Crystal, Space group, System, Functional, Remark, Result
a-In–Ga–Zn–O with cation ratio In:Ga:Zn = 1:3:2, -, "Ga atom (bonded to 4 O at 1.81 to 1.89 Å) (the higher in coupling of 2 such), defect-free quenched configuration #4", LAK on r²SCAN geometries, such values missed their lab check; a learned potential made the glass, quadrupole coupling C_Q of ⁷¹Ga 19.2 MHz
Ru(NH₂OH)(H₂O)₅³⁺ (aq), -, "octahedral, doublet, ligand bound by 1 amine N, protonated at O on N; ligand, in any protonation state: hydroxylamine", B3LYP-D4/C-PCM with no outer waters, -, bond length from Ru to the ligand's amine N 2.067 Å; shortest bond length from Ru to water 2.028 Å; longest bond length from Ru to water 2.126 Å
2×1-reconstructed Si(100) slab with both atoms of every dimer singly H-terminated, -, "surface Si atom (bonded to 3 Si, and to Si of the adsorbate; level with the adsorbate-free surface's top heavy atom) beside the adsorbed product of the step Si-H* + SiHCl3 → Si-SiHCl2* + HCl, coverage = 0.85/nm2", r²SCAN ΔSCF on r²SCAN+rVV10 geometries, "its lab check passed, but had no case like this; the product may have lower forms", "core-level Si 2p3/2 binding energy (from the vacuum level of the adsorbate-free surface, calibrated to one measured line) 104.02 eV; core-level Si 2p3/2 binding-energy shift (relative to the substrate's own line) 0.17 eV; initial-state part of the Si 2p3/2 shift (relative to the substrate's own line) 0.04 eV; final-state (screening) part of the Si 2p3/2 shift (relative to the substrate's own line) 0.13 eV"
ZrN, Fm-3m, "C trapped at a vacancy of Zr, C next to 1 N, host N displaced off the lattice sites, including the vacancy's formation, C taken from diamond, removed Zr referred to the pure element", PBEsol on rescaled r²SCAN geometries, not checked against measurements, solution energy (without zero-point energy) 6.56 eV